crystal & case & functional & remark & electric quadrupole coupling constant C_Q of the O-17 nucleus [MHz] \\
\hline
InGaZnO4 (amorphous, quench rate = 3 K/ps) & O atom (bonded to 2 In, 1 Ga and 1 Zn; 2.88 Å from the defect) at an O vacancy (charge 0; the missing O was bonded to 2 In and 1 Ga; nearest metals Ga at 1.6 Å, In at 1.8 Å, In at 2.4 Å, Ga at 3.3 Å and Zn at 3.4 Å) & LAK on r2SCAN geometries & such values missed their lab check; a learned potential made the glass & -2.34 \\